1. orthorhombic C<sub>2</sub>H<sub>8</sub>NO<sub>3</sub>P in No. 19: r2SCAN+rVV10 elastic tensor component C<sub>44</sub> 12.1 GPa, elastic tensor component C<sub>55</sub> 8.2 GPa, elastic tensor component C<sub>66</sub> 6.4 GPa